Computed values

Calculations on an O vacancy with added N near the interface of nitrided SiO2 on the polar faces of 4H-SiC (0.9 Å past interface 1 into nitrided amorphous SiO2 on the 4H-SiC(0001) Si face) with HISS (remark: one site in one model; its rebonding leaves an atom further out short of a bond; the same calculation in HSE06 missed its lab check) yield a Fermi level above the 4H-SiC VBM at which charge states +1 and 0 have equal formation energy of 0.18 eV.